{"formula": "α-quartz SiO2", "sg": "P3221", "case": "C on Si's site next to interstitial O, charge 0, C1 symmetry, local vibrational mode: the 2nd highest of 5, in a phonon gap", "xc": "PBEsol at r²SCAN's lattice", "remark": "its lab check passed, but had no case like this", "harmonic wavenumber ν̃ [cm^-1]": 1010}
{"formula": "zinc-blende AlAs", "sg": "F-43m, No. 216", "case": "hydrogen interstitial, charge -1, C2v symmetry, local vibrational mode: the 2nd highest of 4", "xc": "RPBE at r²SCAN's lattice", "remark": "the cell may be too small", "harmonic frequency calculated in the 64-atom host supercell with one k-point [cm^-1]": 948}
{"formula": "β-Si3N4", "case": "carbon-boron pair (C_N–B_Si), charge +2, C1 symmetry, local vibrational mode: the highest of 3, mainly a stretch of N-C", "xc": "r2SCAN meta-GGA", "harmonic wavenumber ν̃ [cm^-1]": 1303, "harmonic LVM frequency (defect carbon as ¹³C instead of ¹²C) [cm^-1]": 1275, "harmonic wavenumber after ¹⁴N → ¹⁵N isotope substitution at an N site 1.34 Å from the defect C atom [cm^-1]": 1285}
{"formula": "diamond cubic Si", "case": "carbon-carbon pair (C_i–C_i), charge -1, C2h symmetry, local vibrational mode: the 5th highest of 5, mostly of atoms other than the defect's C and C", "xc": "r2SCAN meta-GGA", "harmonic wavenumber ν̃ [cm^-1]": 551}
{"formula": "baddeleyite (ZrO2)", "case": "hydrogen-hafnium pair (H_i–Hf_Zr), charge -1, C1 symmetry, local vibrational mode: the 2nd highest of 3", "xc": "HSE06 at r²SCAN's lattice", "harmonic wavenumber ν̃ [cm^-1]": 1359}
{"formula": "adsorbate-free Ru(0001)", "case": "band of the antisymmetric deformation of CH3 bonded to Ru and Si (the lower in wavenumber of 2 such; 2 modes per cell) at the reacting site before the step Cl* + SiMe3* → SiMe3Cl (earlier: SiMe3Cl dissociates at its bond to Cl), 1.0 nm² cell", "xc": "DFT (PBEsol)", "remark": "such values missed their lab check in r2SCAN+rVV10", "intensity-weighted centroid of the harmonic frequencies [cm^-1]": 1223}
{"formula": "hydroxyl-terminated α-Al2O3(0001) (15.3 μ-OH/nm²)", "case": "band of the O-H stretch of hydrogen-bonded OH bonded to two Al (the 4th highest in wavenumber of 4 such; one mode per cell) at the reacting site before the step O-H* + O-MoF5* → (O)2MoF4* + HF (earlier: MoF6 binds at O-H and loses F as HF), 1.4 nm² cell", "xc": "DFT (PBEsol)", "remark": "such values missed their lab check in r2SCAN+rVV10", "band position (harmonic approximation) [cm^-1]": 3417}
{"formula": "gaseous TiBr2", "case": "name: titanium dibromide", "xc": "ωB97X-D3(BJ)", "harmonic vibrational frequency of mode 1 of 4 (ascending order) [cm^-1]": 27, "harmonic vibrational frequency of mode 2 of 4 (ascending order) [cm^-1]": 29, "harmonic vibrational frequency of mode 3 of 4 (ascending order) [cm^-1]": 206, "harmonic vibrational frequency of mode 4 of 4 (ascending order) [cm^-1]": 403}
{"formula": "hydroxylated cubic bixbyite In2O3(111) at a bridging OH coverage of 3.4 per nm²", "case": "band of the antisymmetric Hf-Cl stretch of Cl bonded to Hf (mixed with the skeletal bend at In bonded to six O; the higher in wavenumber of 2 such; one mode per cell) at the reacting site after the step O-H* + HfCl4 → O-HfCl3* + HCl, 1.8 nm² cell", "xc": "r²SCAN+rVV10", "remark": "such values missed their lab check in r2SCAN+rVV10; the product may have lower forms; less sure, as it couples to atoms that were held", "band position (harmonic approximation) [cm^-1]": 372, "ω_harm (D in place of H) [cm^-1]": 357}
{"formula": "monoclinic HfO2", "sg": "P21/c", "case": "F on O's site next to interstitial H, charge 0, at a 3-fold site of O, C1 symmetry, local vibrational mode: the 2nd highest of 3", "xc": "r2SCAN meta-GGA", "harmonic wavenumber ν̃ [cm^-1]": 1377, "wavenumber ν̃ in the harmonic approximation for ²H on the defect's H site [cm^-1]": 988}
{"formula": "cubic Y2O3", "sg": "Ia-3, No. 206", "case": "silicon replacing yttrium, charge +1, C2 symmetry, local vibrational mode: the 3rd highest of 4", "xc": "RPBE at r²SCAN's lattice", "remark": "its lab check passed, but had no case like this", "harmonic wavenumber ν̃ [cm^-1]": 738}
{"formula": "wurtzite GaN", "case": "interstitial nitrogen, charge +2, C1 but nearly Cs symmetry, local vibrational mode: the highest of 3, mainly a stretch of N-N", "xc": "RPBE at r²SCAN's lattice", "harmonic wavenumber ν̃ [cm^-1]": 1727}
{"formula": "4H-SiC", "case": "carbon-scandium pair (C_i–Sc_Si), 4H polytype, charge -2, Cs symmetry, local vibrational mode: the 3rd highest of 3, in a phonon gap", "xc": "PBEsol at r²SCAN's lattice", "remark": "its lab check passed, but had no case like this", "harmonic wavenumber ν̃ [cm^-1]": 648}
{"formula": "β-Ga2O3", "sg": "C2/m", "case": "Be on Ga's site next to Cl on O's site, charge 0, at a 4-fold site of Ga and a 3-fold site of O, Cs symmetry, local vibrational mode: the highest of 2", "xc": "HSE06 at r²SCAN's lattice", "remark": "its lab check passed, but had no case like this", "harmonic wavenumber ν̃ [cm^-1]": 872}